Calculated properties

With r²SCAN, we obtain for a V_Si–H complex near the a-SiO2/a-InGaZnO4 interface (z = 1.8 Å into amorphous SiO2, with z = 0 at interface 1) (remark: one site in one model; a metastable level in HSE06; includes a wider rearrangement of the stack; the same calculation in HSE06 missed its lab check) a transition level above valence band of amorphous InGaZnO4 (+1/0) of 1.19 eV and a transition level above valence band of amorphous InGaZnO4 (0/-1) of 0.96 eV.